DFT results

orthorhombic antipolar HfO2 (space group No. 61, Pbca) containing sodium on 6.25% of its cation sites and charge-balancing oxygen vacancies on 4.69% of its O sites, σ = 0, single SQS configuration, Hf30Na2O61 by r²SCAN+rVV10 → average Bader charge of Na 0.88 e, average Bader charge of Hf 2.72 e, average Bader charge of O -1.36 e